DFT results

Bi2Mg2Ca (P-3m1, No. 164) | HSE06 hybrid DFT | computed least direct gap 1.06 eV | density 5.59 g/cm³ | energy above competing phases -88 meV/atom [measured: density 5.8 g/cm³ (Al2CaSi2 type, direct density measurement)]
AgRbO2 (Cmcm, No. 63) | HSE06 hybrid DFT | computed least direct gap 3.15 eV | computed band gap with spin-orbit coupling 2.76 eV
In2Ge2O7 (indium germanate) (Fd-3m, No. 227) | r²SCANh | computed least direct gap 3.07 eV | computed band gap with spin-orbit coupling 3.03 eV | density 7.08 g/cm³ | energy above competing phases -6 meV/atom [measured: In2Ge2O7 (C2/m): band gap 4.43 eV]
CaGdAlO4 (CALGO) (I4mm, No. 107) | HSE06 hybrid DFT | computed least direct gap 4.98 eV | computed band gap with spin-orbit coupling 4.98 eV [measured: CaGdAlO4 (I4/mmm): band gap 4.5 eV (single crystal)]
Bi3AsTe6 (Pm, No. 6) | HSE06 hybrid DFT | computed least direct gap 0.77 eV
Pb5Bi2Te8 (P-3m1) | HSE06 hybrid DFT | computed least direct gap 0.95 eV
NbVO4 (C2/m) | r²SCAN+U | computed least direct gap 1.52 eV
CdAg2SiTe2Se2 (P1, No. 1) | HSE06 hybrid DFT | computed least direct gap 1.54 eV
HgZr2O5 (Cmcm) | HSE06 hybrid DFT | computed least direct gap 3.53 eV | computed band gap with spin-orbit coupling 3.49 eV | density 6.48 g/cm³ | energy above competing phases 101 meV/atom
TiYSbO6 (Pna21, No. 33) | HSE06 hybrid DFT | computed least direct gap 4.61 eV | computed band gap with spin-orbit coupling 4.52 eV | density 5.62 g/cm³ | energy above competing phases -8 meV/atom
CdMg2Te3 (Cc, No. 9) | HSE06 hybrid DFT | computed least direct gap 2.70 eV
hexagonal WSi2 (P6222) | HSE06 hybrid DFT | computed least direct gap 1.15 eV | density 10.00 g/cm³ | energy above competing phases 72 meV/atom [measured: density 10.12 g/cm³ (CrSi2 type (C40), X-ray density)]